First-principles data

| formula | symmetry | case | theory | remark | result |
|---|---|---|---|---|---|
| HfTiV2Se8 | C2/m | sheet, 1 layer | PBEsol+DMFT | - | largest long-lived d-shell local moment in the paramagnetic state 1.009 Bohr magnetons; largest instantaneous d-electron local moment 1.998 Bohr magnetons; m*/m_band 1.886 |
| CaOCl | - | sheet | r2SCAN | - | CBM depth below vacuum 4.18 eV |
| La2NiGa6 | Fm-3m | - | PBEsol | - | calculated VBM–CBM gap 0.00 eV |
| (110)-oriented cubic PuRu surface | No. 221 | 7.0 Å thick | r2SCAN | doubtful | net magnetic moment μ 2.17 μB per atom |
| tetragonal Ti6C2O | No. 136 | - | HSEsol | - | DOS near EF (about ±0.4 eV) 0.363 states/eV per atom |
| rhombohedral Rb3KZnP2 | No. 160 | - | PET-MAD-S 1.6 (machine-learned potential) | - | V/N 37.2 Å3/atom |
| orthorhombic ordered PbSe0.4Te0.6 | No. 69 | - | r2SCAN | - | unit-cell parameter a 6.407 Å; length of lattice vector b 6.422 Å; cell length c 31.89 Å |
| (10-10)-oriented trigonal dihafnium nitride surface | No. 164 | 8.3 Å thick | r2SCAN | - | DOS near EF (about ±0.2 eV) 1.062 states/eV per atom |
| monoclinic CrAlSe3 | No. 11 | - | rVV10 | without LO-TO splitting | ω_max(Γ) 390 cm^-1 |
| (100)-oriented tetragonal Sc2MnGe2 surface | No. 127 | 9.8 Å thick | r2SCAN+rVV10 | not the ground state | DOS near EF (about ±0.2 eV) 0.530 states/eV per atom; spin polarization P close to the Fermi level 10.11 %; maximum spin magnetic moment on a single atom 4.202 Bohr magnetons |
| (11-20)-oriented rhombohedral ScZrN2 surface | No. 166 | 9.6 Å thick | r2SCAN | - | average nearest-neighbor distance 2.179 Å; vertical distance between the film's topmost and bottommost nuclei 7.856 Å; closest atom–atom distance 2.132 Å |
| (110)-oriented tetragonal TaCuZn2 surface | No. 123 | 3.9 Å thick | r2SCAN | - | DOS near EF (about ±0.2 eV) 0.493 states/eV per atom |
| (110)-oriented orthorhombic ordered In0.5Ga0.5S0.5Se0.5 surface | No. 31 | 11.8 Å thick | HSE06 | doubtful: the cells may differ in a second way, such as a distortion that only some of them made, so their differences needn't come from the stated change | calculated lowest direct bandgap 2.500 eV |
| (0001)-oriented trigonal La2Pt6Zn surface | No. 164 | 18.2 Å thick | BEEF-vdW | - | DOS near EF (about ±0.2 eV) 0.291 states/eV per atom |
| (10-11)-oriented trigonal PtAg surface | No. 164 | 9.3 Å thick | LDA | - | calculated VBM–CBM gap 0.00 eV |
| hexagonal Mn4AuC2As | No. 187 | - | PBEsol+DMFT | - | largest long-lived d-shell local moment in the paramagnetic state 2.464 Bohr magnetons; largest instantaneous d-electron local moment 2.919 Bohr magnetons |